Simulation summary

Crystal, Space group, Case, experiment, Functional, Result
BaRa2S5Ti, "Fmmm, #69", -, -, r2SCAN+rVV10, density 5.15 g/cm³; energy above competing phases 2 meV/atom; cohesive energy 5.06 eV/atom
BaAlF5, Immm, -, -, r2SCAN, energy of formation -3.98 eV/atom
MoN, "R3m, #160", nonmagnetic calculation, MoN (hexagonal): density 9.18 g/cm³ (theoretical density), r2SCAN, density 8.79 g/cm³; cohesive energy 5.65 eV/atom; states at Fermi level 0.463 per eV per atom
Cs2Co2O5, R-3c, -, -, r2SCAN, energy of formation -1.35 eV/atom
AgF6Os, "R-3, #148", -, -, r2SCAN, shear modulus 6 GPa; Young's modulus 16 GPa
RbS2Sb, "C2/c, #15", -, -, r2SCAN, net moment 0.00 μB/atom
NbSiV, "Pnma, #62", -, -, r2SCAN, density 6.50 g/cm³; energy above competing phases -66 meV/atom; cohesive energy 5.97 eV/atom; states at Fermi level 0.38 per eV per atom
LaP2Rh2, "P4/nmm, #129", -, -, r2SCAN, bulk modulus 162 GPa
Ti4Ta5C8Cl2, P3m1, -, -, r2SCAN+rVV10, computed band gap 0.00 eV
CsF7Fe2, "Amm2, #38", -, -, r2SCAN+U, net moment 0.00 μB/atom
BiGd2Pd2, "P4/mbm, #127", -, -, r2SCAN, volume 23.1 Å³/atom
CuIn8Sn, "P4/mmm, #123", -, -, r2SCAN, energy of formation 0.04 eV/atom
CaNi4Ge2, I4/mcm, -, -, r2SCAN, net moment 0.00 μB/atom
BaBiCeNaO6, "F-43m, #216", -, -, HSE06, computed least direct gap 3.60 eV
Co5Se4, "P4mm, #99", -, -, r2SCAN, density 6.32 g/cm³; cohesive energy 3.89 eV/atom; states at Fermi level 0.162 per eV per atom
AuCl2FPb, "Cmme, #67", -, -, HSE06, volume 25.9 Å³/atom
ReS6Ta3, "P6322, #182", -, -, r2SCAN, bulk modulus 133 GPa
CuTeTl, "P4/nmm, #129", -, -, PBE, density 7.94 g/cm³; energy above competing phases 53 meV/atom; cohesive energy 2.78 eV/atom
Cu3HfLiTe4, "P-43m, #215", -, -, HSE06, computed least direct gap 2.62 eV
D019 Ti3In, P63/mmc, -, -, r2SCAN, energy of formation -0.18 eV/atom
Bi2ILuO4, "P4/mmm, #123", -, -, DD-RSH-CAM with spin-orbit coupling, computed excess of the least direct gap over the band gap by DD-RSH-CAM 0.30 eV
Cl3OW, "P42/mnm, #136", -, Cl3OW (phase not stated): formation enthalpy -694.1 kJ/mol (single crystal), r2SCAN+rVV10, energy of formation -1.49 eV/atom
double perovskite Ba2EuNbO6, "I4/m, #87", -, -, PBEsol, "computed gap of the bands other than 4f, in the Hubbard-I limit 3.1 eV"
TiGe2O6, C2, -, -, PBE, volume 16.1 Å³/atom